rev-vdW-DF2 run on MoOBr adsorbed on Mo/Si-terminated tetragonal MoSi2(110) finished: shortest adsorbate-to-substrate Mo–Si bond distance = 2.37 Å, shortest Mo(adsorbate)–Mo(surface) bond length = 2.83 Å, shortest adsorbate-to-substrate Br–Mo bond distance = 2.74 Å, shortest adsorbate-to-substrate O–Mo bond distance = 2.07 Å, intramolecular Mo–Br bond length of the adsorbed species = 2.54 Å, intramolecular Mo–O bond length of the adsorbed species = 1.80 Å